K$_{4}$TlAt$_{5}$ (#139); r²SCAN+rVV10; n(At 6p) per atom summed over filled states 5.6; astatine 6p band centre (filled states only, valence band top at zero) -1.33 eV
Cu$_{2}$PdGa (#123); r2SCAN; n(Cu 3d) per atom summed over filled states 9.7; occupied Cu 3d band center relative to the Fermi level -3.20 eV; n(Pd 4d) per atom summed over filled states 9.4; occupied Pd 4d band center relative to the Fermi level -3.78 eV; n(Ga 4s) per atom summed over filled states 1.3; occupied Ga 4s band center relative to the Fermi level -7.21 eV
Sr$_{2}$Ag$_{4}$SnSb$_{3}$ (#115); r²SCAN+rVV10; n(Sb 5s) per atom summed over filled states 1.7; occupied Sb 5s band center relative to the Fermi level -9.49 eV; n(Sb 5p) per atom summed over filled states 4.2; occupied Sb 5p band center relative to the Fermi level -2.75 eV
CaSiO3 (C2/c); r2SCAN; n(Si 3p) per atom summed over filled states 0.9; silicon 3p band centre (filled states only, valence band top at zero) -4.09 eV; n(O 2p) per atom summed over filled states 5.2; oxygen 2p band centre (filled states only, valence band top at zero) -2.30 eV